Computed values

## cubic germanium (Ge) (Fd-3m), H_i at the 30° Shockley partial, Burgers vector 1/6⟨112⟩, line along ⟨110⟩, glide plane (111), core structure: glide set, with its core atoms paired along the line, one defect per 16.1 Å of line
HSE06 on r²SCAN geometries results
remark: the same calculation in r2SCAN missed its lab check in Si; an electronic state is unsure
binding energy to the dislocation (positive if they attract, Fermi level at mid-gap, charge -1 at the core and +1 in the bulk): 0.70 eV
binding energy to the dislocation (positive if they attract, charge +1): 0.62 eV
binding energy to the dislocation (positive if they attract, charge -1): 0.86 eV

## rutile-phase TiO2 containing 2 Al in place of Ti and 1 vacant O site per 16 formula units, lowest arrangement found, (110) film at -2% biaxial strain, space group Fmm2
r²SCAN+rVV10 results
remark: not checked against measurements; the rutile cell can't hold a distortion that may lower it; for one orientation of the dopants
effective coordination number of Ti: 5.5
largest displacement of Ti from its ideal site: 0.42 Å
largest displacement of O from its ideal site: 0.19 Å

## surface reaction cyclo[CH(O)CHCHCHCH](a) → CHCHCHCHCHO(a) on the Ir(111) facet
rev-vdW-DF2 results
remark: not checked against measurements
reaction energy (each species adsorbed separately): -0.13 eV

## the gas-phase reaction V(NEt2)4 + H2O → V(NEt2)3(OH) + HNEt2
ωB97M-V//PBE0-D3(BJ) results
remark: not checked against measurements
reaction enthalpy at 298 K: -34.4 kJ/mol
Gibbs energy of reaction at 298 K and 1 bar: -48 kJ/mol
Gibbs energy of reaction at 500 K and 1 bar: -59 kJ/mol
Gibbs energy of reaction at 700 K and 1 bar: -70 kJ/mol

## gas-phase dissociation GeCl3(OEt)⁻ → GeCl2(OEt)⁻ + Cl
ωB97M-V//ωB97X-D3(BJ) results
remark: not checked against measurements
dissociation energy at 0 K: 1.93 eV

## TaC(001)/m-HfO2(001)/TaC(001) stack, C atom (bonded to 6 Ta at 2.21 to 2.27 Å; 4.4 Å into the electrode from the electrode's outer plane) in a stack
r²SCAN ΔSCF results
remark: atoms' shifts narrowly missed their lab check; one small model of the interface
core-level C 1s binding energy (from the Fermi level, calibrated to one measured line): 283.00 eV
core-level C 1s binding-energy shift (relative to the mean line inside the electrode): -0.01 eV

## CH4/aminated m-HfO2(001) (3.8 μ-NH2 and 3.8 μ-OH per nm²), coverage 0.95 per nm², intact
r²SCAN+rVV10 results
remark: the surface is metastable, as it has a lower form
shortest nonbonded distance from adsorbate H to surface Hf: 3.05 Å
largest change in C-H bond length on adsorption: 0.004 Å

## cubic titanium nitride (TiN) (Fm-3m), interstitial F, under 1 bar each of HF and H2, if no compound forms
DFT (r2SCAN) results
remark: not checked against measurements
log10 of the solubility in F atoms per host atom (100 °C): -74.3
log10 of the solubility in F atoms per host atom (400 °C): -43.5
log10 of the solubility in F atoms per host atom (800 °C): -29.2

## F⁻-induced scission of the Ge-H bond of GeH(GeH3)2-H (a Ge model cluster) in water, 1 further explicit water, etchant at 1 mol/L, direct path with no adduct
PBE0-D3(BJ)/SMD//B3LYP-D4 results
remark: this method missed its lab check; with so few waters the separated reactants lie too high, so the etchant seems too reactive; ωB97M-V's barriers for Ge and SiGe are far above those from measured etch rates
Gibbs energy barrier at 25 °C (largest rise from the reactants or any minimum reached first): 148.8 kJ/mol
log10 of the Eyring rate per bond in s⁻¹ (25 °C, 1 mol/L of etchant): -13.3

## reaction SiCl3CH3* → CH3* + SiCl3* on Ru/Si-terminated CsCl-type RuSi(110)
rev-vdW-DF2 results
remark: not checked against measurements
reaction energy (each species adsorbed separately): -0.41 eV

## B at the Σ5 (210)[001] symmetric tilt grain boundary in bcc Mo, one solute atom per 0.89 nm²
DFT (r2SCAN) results
remark: this method missed its lab check
segregation energy from an interstitial site in bulk Mo (negative if bound) (most stable site): -3.21 eV

## gas-phase EI fragmentation pathway IrHF2 + e⁻ → IrF2 + H⁺ + 2e⁻
B2GP-PLYP-D3(BJ)//ωB97X-D3(BJ) results
remark: not checked against measurements
thermochemical threshold energy at 0 K: 16.30 eV

## copper (100) surface, bare before adsorption, with 3.9 × 10¹⁴ N atoms/cm² adsorbed, 1.01 nm² cell
rev-vdW-DF2//r²SCAN+rVV10 results
remark: r2SCAN+rVV10 missed its lab check on level shifts
work function: 4.93 eV
change in work function from the unmodified surface: 0.17 eV

## amorphous InGaZnO4 with a low mass density of 5.53 g cm⁻³, O atom (of a hydroxyl; neighbours In at 2.09 Å (which has 5 O), In at 2.14 Å (6 O), In at 2.52 Å (7 O); H at 0.996 Å; 1.0 Å from the defect) at interstitial H (charge +1; as a hydroxyl; nearest metals Zn at 2.5 Å, In at 2.6 Å, In at 2.6 Å, In at 2.7 Å and Ga at 2.9 Å)
r²SCAN with half a core hole results
remark: such values missed their lab check; a learned potential made the glass
shift of the onset of the O K-edge absorption (relative to the same atom without the defect): 1.93 eV
shift of the centroid of the O K-edge absorption (relative to the same atom without the defect): 1.72 eV

## c-silicon, In at a substitutional site next to In at a substitutional site, charge -1, spin 1/2, about D3d symmetry, nucleus: Si with 3 Si at 2.33 to 2.34 Å and 1 In at 2.51 Å, 2.51 Å from the atom with the most spin, mean of 6 alike
r²SCAN on HSE06 geometries results
remark: the isotropic part lacks core polarization
isotropic ²⁹Si hyperfine coupling a: -7.20 MHz
axial ²⁹Si hyperfine coupling b (A∥ = a + 2b): -3.01 MHz

## coherent epitaxial Fe film on Re(0001)
DFT (PBEsol) results
remark: the same calculation in r2SCAN+rVV10 missed its lab check on wetting; a layer relaxed to another structure in this method
energy per atom to add monolayer 1 from the unstrained bulk metal (negative if it wets): 0.24 eV
energy per atom to add monolayer 2 from the unstrained bulk metal: 0.12 eV
change in surface energy from the first monolayer, against the bulk metal: 0.60 J/m²
binding energy per atom of the first monolayer against free atoms (positive if bound): 5.41 eV
energy per atom to bury the first monolayer under the substrate's top layer: 0.17 eV